Computed values

Task: estimate the LC-ωPBE-D3(BJ)/SMD//B3LYP-D4 with no outer waters result for the aqueous conversion of [Pb(C2H4NO2)(OH)(H2O)] (distorted seesaw, singlet, ligand bound by 1 amine N and 1 carboxyl O) to [Pb(C2H4NO2)(OH)] (trigonal pyramidal, singlet, ligand bound by 1 amine N and 1 carboxyl O) (balanced by liquid water; ligand, in any protonation state: glycinate) (remark: not checked against measurements).
Answer: ΔG°(25 °C) -6.2 kJ/mol

Task: estimate the r²SCAN result for amorphous Ta4N5 with one added Sb atom (relaxed from the largest voids, site-averaged) (remark: not checked against measurements; a learned potential made the glass; an estimate, as the glass settled further at some sites).
Answer: E_sol vs. bulk Sb 1.52 eV

Q: What does r2SCAN on r2SCAN+rVV10 geometries give for an unsupported (100) nanosheet comprising 8 cationic layers of t-Hf0.5Zr0.5O2 (P42/nmc) (indices defined for lattice constants 3.6, 3.6, 5.2 Å, hafnium and zirconium occupying alternate planes, double-sided adsorption with 1 HF per side in a 37 Å² cell) (remark: not checked against measurements; the bare film is only metastable; it may have no barrier to the lower form; only metastable)?
A: The ΔE_ads per HF vs. the bare slab (exothermic if negative) is -2.811 eV.

Task: estimate the r2SCAN+rVV10 result for the band of the O-H stretch of hydrogen-bonded OH bonded to Hf (mixed with the O-H stretch of weakly hydrogen-bonded OH bonded to Si; one mode per cell) at the reacting site after the step O-HfBr3* + H2O → O-HfBr2(OH)* + HBr (earlier: HfBr4 binds at O-H and loses Br as HBr) on α-cristobalite SiO2(101) with 4.9 single silanols per nm² (1.6 nm² cell) (remark: such values missed their lab check in r2SCAN+rVV10; the product may have lower forms; rough for a hydrogen-bonded group).
Answer: band position with Morse anharmonic correction 3430 1/cm

Q: What does r2SCAN+rVV10 give for a cluster of 5 Ag atoms on a MoSe2 monolayer (most stable structure located, not reacted with the substrate) (remark: this method missed its lab check; the program warned about an electronic state)?
A: The energy per atom to break the cluster up completely into isolated adatoms on the surface is 0.96 eV, the energy to remove one atom from the cluster as an isolated adatom is 1.32 eV, the excess energy per atom relative to the bulk metal is 1.37 eV, the per-atom atomisation energy of the adsorbed cluster into gas-phase atoms, leaving the clean slab is 1.80 eV and the energy required to break up into separate 3- and 2-atom clusters on the surface is 1.60 eV.

Task: estimate the harmonic transition-state theory on optB88-vdW//rev-vdW-DF2 result for the reaction Ir(C2H4)2(acac)* → Ir(C2H4)(acac)* + C2H4* on Ir(111) precovered with 2.5 acac per nm² (1.61 nm² cell, acac: acetylacetonate) (remark: the same calculation in rev-vdW-DF2 missed its lab check on clean surfaces' barriers; the barrier may be far too high, as the path may not begin at the reactant's lowest pose; may be too fast, as any rise to the separated fragments isn't counted).
Answer: log10(k_1/s⁻¹), forward step, T = 200 °C -6.4, log10(k_1/s⁻¹), forward step, T = 300 °C -3.5, log10(k_1/s⁻¹), forward step, T = 400 °C -1.4 and log10(reaction probability per collision from the gas) at 300 °C, site blocking by the layer ignored -11.9

Q: What does r2SCAN + defect scattering theory give for Pt on Co's site near Co on Si's site in CoSi2 in Fm-3m (remark: not checked against measurements)?
A: The Δρ_0/c in the dilute limit is 22.2 μΩ cm per at.%.

Task: estimate the GGA-PBEsol result for B transport along the Σ5 (001) twist grain boundary in fcc Rh (remark: the same calculation in r2SCAN missed its lab check).
Answer: energy of substitutional B relative to the lowest-energy B configuration there 1.22 eV

Q: What does r²SCAN give for brittle cleavage along a (10-10) sheet of Si solutes occupying Al lattice sites in AlN in P63mc (wurtzite, 1.62 Si atoms/nm² (1 per 4 primitive surface cells), charge-neutral supercell, cleaved across an interlayer spacing of 1.79 Å, both faces terminated by Al and N) (remark: on a k-mesh that may miss the band edges)?
A: The calculated E_g with the two halves rigidly pulled apart by 0.25 Å is 0.00 eV, the calculated E_g with the two halves rigidly pulled apart by 0.4 Å is 0.00 eV, the calculated E_g with the two halves rigidly pulled apart by 0.45 Å is 0.00 eV, the calculated E_g with the two halves rigidly pulled apart by 0.65 Å is 0.00 eV, the calculated E_g with the two halves rigidly pulled apart by 0.9 Å is 0.00 eV and the calculated E_g with the two halves rigidly pulled apart by 1.4 Å is 0.26 eV.

Task: estimate the GGA-PBEsol result for the polar Pca2₁ phase of HfO2 with 12.5 cat.% Ce ((111) epitaxial film, biaxial strain of -2%, alloy modelled by one Hf28Ce4O64 SQS, spatially uniform switching by oxygen transit through the metal planes, via Pbcm) (remark: not checked against measurements).
Answer: energy barrier for polarization reversal 152.7 meV per formula unit, ΔE between final and initial polarization states, E_final − E_initial, with dopants kept on their original sites 7.0 meV per formula unit and P_sp (half the switching charge along c) 70.4 μC cm⁻²

Q: What does r2SCAN+rVV10 give for the band of the skeletal bend at C bonded to O and Ru (mixed with the skeletal bend at Ru bonded to C and 9 Ru; 2 modes per cell) at the reacting site before the step W(CO)5* → W(CO)4* + CO* (earlier: W(CO)6 dissociates at its bond to CO) on pristine Ru(0001) slab (supercell cross-section 1.0 nm²) (remark: not checked against measurements)?
A: The absolute IR intensity A per cell (E-field perpendicular to the surface) is 0.3 km/mol.

Q: What does rev-vdW-DF2 give for Al(CH3)2Cl adsorbed on Al-terminated RuAl(100) precovered with 3.1 (Cp) per nm² (1.61 nm² cell) (remark: this method missed its lab check on clean surfaces)?
A: The adsorption energy, with more negative values meaning stronger binding is -0.87 eV.

Q: What does DLPNO-CCSD(T)/CBS//B3LYP-D4 plus ωB97M-V/SMD solvation give for the SiH(SiH3)(OH)-SiH3 + ClO⁻ reaction in water (Si–Si bond oxidation, silicon cluster model) (3 additional explicit water molecules, 1 M etchant, single-step oxidation) (remark: this method missed its lab check; the change with temperature is unreliable; only the oxidant's O transfer was searched, and its Cl transfer may be much faster)?
A: The lg(k/s⁻¹) per bond from Eyring theory at 80 °C and c(etchant) = 1 mol/L is 5.0.

Task: estimate the HSE result for Ni on the Ga site in ZB GaAs (most stable configuration of each charge state) (remark: a charge isn't stable at this strain).
Answer: strain-induced change in formation energy of the defect in charge state 0, most favourable orientation, (001) biaxial strain of +2% 33 meV

Task: estimate the binary-encounter-Bethe (BEB) theory on G0W0 levels//ωB97X-D3(BJ) result for gaseous TiCl3(dmae) (name: trichloro(2-dimethylaminoethoxo)titanium) (remark: not checked against measurements).
Answer: total electron ionization (EI) cross-section maximum 29.0 Å² and electron energy at the ionization cross section maximum 74 eV

Task: estimate the HISS result for Sn on the La site in hexagonal La2O3 in P-3m1 (M_tot = 0 μ_B at q = +1, M_tot = 1 μ_B at q = 0, metastable state at q = 0) (remark: one charge is never the lowest (negative U); one vibration describes it poorly; such values missed their lab check).
Answer: Huang–Rhys factor in charge state +1, starting from the geometry of charge state 0 69, ħΩ (charge +1, +1/0 configuration coordinate) 33 meV and ħΩ (charge 0, +1/0 configuration coordinate) 23 meV

Task: estimate the HSE result for a vacancy of O in cubic Sc2O3 in Ia-3 (net spin 1 μB at charge +1 and 0 μB at charge 0) (remark: such values missed their lab check).
Answer: FWHM at 0 K of the luminescence from hole capture by a centre of charge 0 0.55 eV

Task: estimate the HSE06 on r2SCAN geometries result for an O atom (of a hydroxyl; neighbours Zn at 1.93 Å (which has 4 O), Zn at 2.19 Å (5 O), In at 2.44 Å (6 O); H at 0.986 Å; 0.99 Å from the defect) at interstitial H (charge -1; as a hydroxyl; nearest metals Zn at 2.5 Å, Zn at 2.6 Å, In at 2.7 Å, In at 2.8 Å and In at 2.9 Å) in In-Zn-O in the amorphous phase (In:Zn at. ratio 2:1) (remark: such values missed their lab check; a learned potential made the glass; metals trap two of the electrons, and in HSE06 such forms are almost never as stable as charge +1; includes a lasting rearrangement of the glass).
Answer: nuclear quadrupole coupling constant C_Q of ¹⁷O -4.42 MHz and η (EFG) 0.81

Q: What does HSE give for a Ga vacancy near the interface of an Al2O3 layer on an In0.5Ga0.5As(110) substrate (5.0 Å into the In0.5Ga0.5As from interface 1, the upper (110) face of In0.5Ga0.5As against Al2O3, site bonded to 4 As) (remark: one site in one model; includes a wider rearrangement of the stack; the defect moves or rebonds away from this site; not converged with the cell's size; this method missed its lab check)?
A: The +1/-3 CTL relative to the In0.5Ga0.5As VBM is 0.46 eV, the depth of the (+1/-3) level below the In0.5Ga0.5As conduction band minimum is 0.06 eV, the +1/-3 CTL referenced to the VBM of amorphous Al2O3 is 4.52 eV and the trap depth below the conduction band of amorphous Al2O3, +1/-3 transition is 0.92 eV.

Q: What does r²SCAN give for an In atom (bonded to 5 O; to 4 O without the defect; 3.13 Å from the defect) at an O vacancy (charge +2; the missing O was bonded to 1 In, 1 Ga and 2 Zn; nearest metals Ga at 2.1 Å, Zn at 2.4 Å, In at 2.6 Å, Zn at 2.8 Å and In at 3.1 Å) in amorphous In-Ga-Zn oxide (In:Ga:Zn = 2:1:2) (remark: not checked against measurements; a learned potential made the glass; includes a lasting rearrangement of the glass; without the cell's charged background, about 0.2 eV higher per unit of positive charge; with the core hole its sign may differ)?
A: The initial-state chemical shift of the In 1s binding energy from its mean in the defect-free film is -0.30 eV and the initial-state indium 1s core-electron binding energy minus that of the same atom without the defect is 0.03 eV.

Q: What does optB86b-vdW on r2SCAN geometries give for vacancy-mediated migration of Y in OsAl in Pm-3m (Os sublattice, paired with V_Os, rich limits at the elemental references or the onset of spontaneous vacancy formation, other compounds not considered) (remark: the same calculation in r2SCAN missed its lab check; an upper bound; diffusion in real samples may be far faster)?
A: The activation energy of diffusion with equilibrium vacancies, Os-rich is 3.87 eV and the activation energy of diffusion with equilibrium vacancies, Al-rich is 3.13 eV.

Task: estimate the r2SCAN on HSE06 geometries result for Ti on Hf's site next to Y on Hf's site in monoclinic HfO2 in P21/c (charge 0, spin 1/2, about C1 symmetry, nucleus: O with 3 Hf at 2.05 to 2.13 Å, 2.72 Å from the atom with the most spin) (remark: a lower, rearranged state exists; in a test radical the isotropic part was over 25% off the all-electron value).
Answer: isotropic part of the ¹⁷O hyperfine tensor -5.62 MHz and anisotropic part b of the ¹⁷O hyperfine interaction (A∥ = a_iso + 2b) -5.61 MHz

Task: estimate the r2SCAN+rVV10 result for the ligand transfer O* + Hacnac → O-H* + acnac* (acnac = 4-iminopent-2-en-2-olate), which hands acnac to a top Y atom (originally bonded to 5 O) on Y2O3 (bixbyite), (111) surface, no adsorbates (1.94 nm^2 surface supercell).
Answer: interatomic N-Y distance in the activated complex (bond made by the reaction) 4.30 Å, interatomic H-O distance in the activated complex (bond made by the reaction) 1.37 Å, H-N separation at the saddle point (bond broken in the reaction) 1.16 Å and lower bound on ν‡, the imaginary frequency at the saddle point 446 1/cm

Task: estimate the PBEsol on HSE06 geometries result for the O–Zr complex (O_{i}–Zr_{Ga}) in beta-Ga2O3 in C2/m (charge 0, spin 1/2, on the Ga site with 6 O at a mean 2.00 Å, about C1 symmetry, nucleus: Zr with 7 O at 2.05 to 2.24 Å, part of the defect, 2.08 Å from the atom with the most spin) (remark: this charge is never the stable one; the isotropic part is numerically unsure by about 3 MHz; the isotropic part lacks core polarization).
Answer: isotropic hyperfine parameter a for zirconium-91 12.5 MHz